Compound & Space group & Case & Method & Remark & Result \\
\hline
β-Sr$_2$GeN$_2$ & - & (110) facet, 9.7 Å film & rev-vdW-DF2 & - & E$_{vac}$ − E$_{VBM}$ 2.84 eV \\
tetragonal NiRhSi$_2$ & #99 & - & SG4 & - & density of states N(E) averaged over approximately E$_F$ ± 0.4 eV 0.394 states/eV per atom \\
SbTe & P-3m1 & Bi substituting for Sb (site 1 of 3), 1 in 24 & SevenNet-0+D3(BJ) (machine-learned potential) & - & substitution energy E$_{sub}$ -0.24 eV \\
monoclinic SnLa$_2$BaO$_6$ & #14 & (001) facet, 8.7 Å film & HSE06 & - & average nearest-neighbor distance 2.164 Å; film thickness (nucleus to nucleus) 8.065 Å; min. internuclear distance 2.008 Å \\
orthorhombic PdGeS$_3$ & #36 & sheet, 2 layers & rev-vdW-DF2 & - & electron affinity (EA) 4.99 eV \\
orthorhombic Bi$_2$MgBaO$_5$ & #71 & - & optPBE-vdW & - & volume 15.4 A^3/atom \\
cubic SiSn & #199 & (001) facet, 7.1 Å film, hydrogen-capped & r2SCAN & - & computed minimum direct band gap 0.612 eV \\
rhombohedral In$_2$ZnSiO$_6$ & #148 & Fe$_\text{Si}$ defect, 1 in 4 & HSE06 & doubtful & computed largest gap near E$_F$ 3.214 eV \\
cubic CuPt$_7$ & #225 & - & r2SCAN+SOC & - & density of states N(E) averaged over approximately E$_F$ ± 0.4 eV 1.067 states/eV per atom \\
TaRhNiCu & I-4m2 & (100) surface, 3.8 Å film & r2SCAN & - & density of states N(E) averaged over approximately E$_F$ ± 0.2 eV 0.885 states/eV per atom \\
tetragonal PtRu & #123 & - & r2SCAN & - & volume 14.4 A^3/atom \\
tetragonal IrW & #123 & (110) facet, 9.7 Å film & r2SCAN & - & average nearest-neighbor distance 2.683 Å; film thickness (nucleus to nucleus) 7.633 Å; min. internuclear distance 2.648 Å \\